rhombohedral La₁₂Co₇Al (R-3, no. 148) was studied in DFT-r2SCAN, where its mean Bader charge (La) equals 0.70 e, its mean Bader charge (Co) equals -1.40 e and its mean Bader charge (Al) equals 1.41 e.
Within r2SCAN+rVV10, monoclinic Au₄In₂Bi₃ (C2/m, no. 12) is found to have a mean Bader charge (Au) of -0.63 e, a mean Bader charge (In) of 0.65 e and a mean Bader charge (Bi) of 0.40 e.
Within r2SCAN+rVV10, monoclinic ordered Hf₀.₅Ti₀.₅Se₂ (P2/m, no. 10) is found to have a mean Bader charge (Hf) of 2.05 e, a mean Bader charge (Ti) of 1.74 e and a mean Bader charge (Se) of -0.95 e.
Within DFT-r2SCAN, rhombohedral CdGa₄As₄Se (R3m, no. 160) is found to have a mean Bader charge (Cd) of 0.71 e, a mean Bader charge (Ga) of 0.78 e, a mean Bader charge (As) of -0.75 e and a mean Bader charge (Se) of -0.82 e.
AuGaO2 (P63/mmc) was studied in DFT-r2SCAN, where its mean Bader charge (Au) equals 0.44 e, its mean Bader charge (Ga) equals 1.99 e and its mean Bader charge (O) equals -1.22 e.
Within r2SCAN+rVV10, PbO (Cmce) is found to have a mean Bader charge (Pb) of 1.24 e and a mean Bader charge (O) of -1.24 e.
Within DFT-r2SCAN, AgCu2PSe4 (I-42m) is found to have a mean Bader charge (Ag) of 0.35 e, a mean Bader charge (Cu) of 0.44 e, a mean Bader charge (P) of 0.47 e and a mean Bader charge (Se) of -0.42 e.
Within DFT-r2SCAN, rhombohedral Ag₂Nb₄O₁₁ (R-3c, no. 167) is found to have a mean Bader charge (Ag) of 0.75 e, a mean Bader charge (Nb) of 2.92 e and a mean Bader charge (O) of -1.20 e.
rhombohedral Sr₂Pd₆SnAs (R-3m, no. 166) was studied in DFT-r2SCAN, where its mean Bader charge (Sr) equals 1.47 e, its mean Bader charge (Pd) equals -0.55 e, its mean Bader charge (Sn) equals 0.42 e and its mean Bader charge (As) equals -0.09 e.
tetragonal MnRh₆Pd (P4/mmm, no. 123) was studied in DFT-r2SCAN, where its mean Bader charge (Mn) equals 0.92 e, its mean Bader charge (Rh) equals -0.14 e and its mean Bader charge (Pd) equals -0.06 e.
Within DFT-r2SCAN, tetragonal Na₂Bi₅AuO₁₁ (P4/mbm, no. 127) is found to have a mean Bader charge (Na) of 0.89 e, a mean Bader charge (Bi) of 2.08 e, a mean Bader charge (Au) of 1.00 e and a mean Bader charge (O) of -1.20 e.
cubic VSi (P2₁3, no. 198) was studied in DFT-r2SCAN, where its mean Bader charge (V) equals 0.83 e and its mean Bader charge (Si) equals -0.83 e.